Calculated properties

[HSE06 on r²SCAN geometries] non-crystalline InGaZnO4 formed by cooling at 3 kelvin per picosecond, Zn atom (neighbours O at 1.91, 2.09 and 2.09 Å; H at 1.60 Å; nearest metal Ga at 2.82 Å; 1.6 Å from the defect) at an O vacancy holding one H (charge -1; as H on metal; the missing O was bonded to 2 In and 1 Zn; nearest metals In at 1.8 Å, In at 1.8 Å, Zn at 2.0 Å, Ga at 3.0 Å and Ga at 3.4 Å) (remark: such values missed their lab check; a learned potential made the glass; metals trap two of the electrons, and in HSE06 such forms are almost never as stable as charge +1): ⁶⁷Zn quadrupole coupling C_Q (eQV_zz/h) = 27.2 MHz, quadrupolar asymmetry parameter η_Q = 0.60
[r²SCAN] amorphous In-Zn mixed oxide with a molar In-to-Zn ratio of 1:3, Zn atom (bonded to 4 O at 1.93 to 2.06 Å), non-defective cell, melt-quench realization 2 (remark: such values missed their lab check; a learned potential made the glass): ⁶⁷Zn quadrupole coupling C_Q (eQV_zz/h) = 12.7 MHz, quadrupolar asymmetry parameter η_Q = 0.73
[r²SCAN] amorphous InGaZnO_x (In/Ga/Zn molar ratio 1/1/4), Zn atom (bonded to 5 O; to 4 O without the defect; 3.77 Å from the defect) at interstitial H (charge -1; as H on metal; nearest metals Ga at 1.5 Å, Ga at 2.3 Å, Zn at 2.5 Å, Zn at 3.0 Å and Ga at 3.1 Å) (remark: such values missed their lab check; a learned potential made the glass; usually not the lowest form at this charge): ⁶⁷Zn quadrupole coupling C_Q (eQV_zz/h) = 16.2 MHz, quadrupolar asymmetry parameter η_Q = 0.59
[HSE06 on r²SCAN geometries] amorphous In-Zn oxide (In:Zn = 1:5), Zn atom (bonded to 5 O; 2.34 Å from the defect) at interstitial H (charge -1; as a hydroxyl; nearest metals Zn at 2.3 Å, Zn at 2.3 Å, Zn at 2.6 Å, Zn at 2.7 Å and Zn at 2.9 Å) (remark: such values missed their lab check; a learned potential made the glass; it may ionize in a larger cell; metals trap two of the electrons, and in HSE06 such forms are almost never as stable as charge +1): ⁶⁷Zn quadrupole coupling C_Q (eQV_zz/h) = 19.2 MHz
[r²SCAN with semicore states] amorphous InGaZnO_x (In/Ga/Zn molar ratio 3/1/2), Zn atom (bonded to 4 O at 1.88 to 2.22 Å), non-defective cell, melt-quench realization 2 (remark: such values missed their lab check; a learned potential made the glass; the sign means little, as η is near 1): ⁶⁷Zn quadrupole coupling C_Q (eQV_zz/h) = -30.9 MHz
[r²SCAN] amorphous In-Ga-Zn oxide (In:Ga:Zn = 5:1:3), Zn atom (bonded to 4 O; 3.11 Å from the defect) at interstitial H (charge -1; as H on metal; nearest metals Zn at 1.7 Å, In at 2.0 Å, In at 3.0 Å, Zn at 3.1 Å and In at 3.5 Å) (remark: such values missed their lab check; a learned potential made the glass; usually not the lowest form at this charge; the sign means little, as η is near 1): ⁶⁷Zn quadrupole coupling C_Q (eQV_zz/h) = -17.0 MHz, quadrupolar asymmetry parameter η_Q = 0.91
[r²SCAN] amorphous Ga-Zn mixed oxide with a molar Ga-to-Zn ratio of 1:1, Zn atom (bonded to 4 O; 3.23 Å from the defect) at an O vacancy holding one H (charge -1; as H on metal; the missing O was bonded to 2 Ga and 2 Zn; nearest metals Ga at 1.3 Å, Zn at 1.8 Å, Zn at 2.1 Å, Zn at 3.2 Å and Zn at 3.4 Å) (remark: such values missed their lab check; a learned potential made the glass; metals trap two of the electrons, and in HSE06 such forms are almost never as stable as charge +1): ⁶⁷Zn quadrupole coupling C_Q (eQV_zz/h) = 20.5 MHz, quadrupolar asymmetry parameter η_Q = 0.85
[LAK on r²SCAN geometries] amorphous Ga-Zn mixed oxide with a molar Ga-to-Zn ratio of 1:5, Zn atom (bonded to 4 O; 3.97 Å from the defect) at an O vacancy holding one H (charge +1; as H on metal; the missing O was bonded to 4 Zn; nearest metals Zn at 1.7 Å, Zn at 2.1 Å, Zn at 2.7 Å, Zn at 2.7 Å and Ga at 3.2 Å) (remark: such values missed their lab check; a learned potential made the glass): ⁶⁷Zn quadrupole coupling C_Q (eQV_zz/h) = -28.2 MHz